Relaxed structures from a DFT study of the aqueous cleavage of the Ga-O bond of Ga(OH)F(H2O)-OGa(OH)2(H2O) (a cluster model of Ga2O3) by HF; 3 further explicit waters

They can include metastable forms and fragments. Learned potentials proposed many of the starting structures.

The products' complex (2 F, 2 Ga, 14 H and 9 O atoms, singlet), relaxed in B3LYP-D4 in a continuum of water:
27
pbc="F F F"
O -3.955 1.007 1.08
Ga -2.325 0.478 0.407
O -1.381 1.932 -0.282
O -2.379 -0.762 -0.999
O -1.183 -0.355 1.651
Ga 1.555 -0.5 -1.234
O 0.682 -1.555 0.281
O 3.3 -0.447 -0.066
F 2.142 -2.161 -1.854
F 2.343 0.483 -2.611
O 1.024 0.998 2.426
O -0.17 -0.548 -2.27
O 1.106 1.175 -0.242
H -4.414 0.276 1.52
H -1.457 2.724 0.271
H 3.746 0.417 -0.047
H 0.178 0.493 2.306
H 0.37 -2.426 -0.009
H 3.963 -1.082 -0.387
H -0.067 -1.13 0.817
H -1.647 -0.948 2.261
H -3.12 -0.607 -1.604
H 1.642 0.366 2.824
H -0.259 0.207 -2.872
H -1.068 -0.641 -1.771
H 1.226 1.109 0.747
H 0.148 1.499 -0.343

The reactants' complex (2 F, 2 Ga, 14 H and 9 O atoms, singlet), relaxed in B3LYP-D4 in a continuum of water:
27
pbc="F F F"
O 3.169 -1.005 1.571
Ga 2.169 0.033 0.458
O 2.426 0.001 -1.362
O 2.302 1.904 0.979
O 0.347 -0.252 0.865
Ga -1.007 0.993 1.358
O -0.04 2.573 1.532
O -2.387 0.982 0.156
F -1.661 0.455 2.966
F -1.308 1.294 -2.374
O 0.109 -0.616 -2.519
O -3.338 -1.529 -0.078
O -0.784 -2.221 -0.488
H 4.099 -1.04 1.3
H 3.137 -0.602 -1.626
H 2.696 2.48 0.301
H -0.17 3.012 2.387
H 1.363 2.299 1.238
H -0.036 -1.058 0.406
H -2.059 1.158 -0.751
H -0.675 0.454 -2.442
H -0.248 -1.285 -1.885
H 1.007 -0.379 -2.143
H -3.067 -0.578 0.047
H -3.712 -1.803 0.773
H -0.571 -3.156 -0.349
H -1.761 -2.113 -0.321

The reactants' complex (2 F, 2 Ga, 14 H and 9 O atoms, singlet), relaxed in B3LYP-D4 in a continuum of water:
27
pbc="F F F"
O 2.492 1.156 -1.189
Ga 2.292 -0.249 0.026
O 2.482 0.468 1.738
O 3.237 -1.794 -0.232
O 0.407 -0.485 -0.082
Ga -0.916 0.922 0.23
O -2.176 -2.739 0.152
O -1.996 -0.41 1.329
F -2.204 2.213 0.564
F -0.838 -1.87 -1.895
O 0.107 1.463 1.898
O -1.856 0.366 -1.499
O 0.183 2.275 -0.849
H 3.287 1.688 -1.036
H 1.121 1.935 -1.059
H 3.292 -2.027 -1.171
H -1.651 -2.529 -0.671
H -1.675 -3.429 0.613
H 0.087 -1.116 -0.783
H -2.085 -1.331 0.914
H 1.066 1.113 1.944
H 0.15 2.424 2.026
H -2.896 -0.096 1.51
H -1.532 -0.566 -1.775
H -2.822 0.32 -1.419
H -0.231 2.498 -1.698
H 2.675 -0.2 2.414
